compound  system  theory  remark  reactant adsorption energy (negative if bound) [eV]  overall reaction energy ΔE (isolated reactants → isolated products) [eV]  pre-desorption reaction energy E_rxn (vs. separated reactants) [eV]  energy change on desorption of the product molecule (adsorbed → gas) [eV]
(101) surface of α-cristobalite SiO₂ with 4.9 Q³ silanols per nm²  reaction O-H* + Al(iBu)3 → O-Al(iBu)2* + isobutane (first ligand exchange), cell area 1.63 nm²  HSE06-D3(BJ)//r²SCAN+rVV10 with a ωB97M-V cluster correction  not checked against measurements  -1.50  -2.68  -3.02  0.35